| Formula | System | Method | Remark | Energy of adsorption, negative when adsorption is favorable [eV] |
|---|---|---|---|---|
| HCl on chlorinated monoclinic HfO2(-111) with 2.3 terminal and 6.9 bridging Cl per nm² | molecular adsorption, coverage 0.76 nm⁻² | RPBE-D3//r2SCAN+rVV10 | not checked against measurements | -0.25 |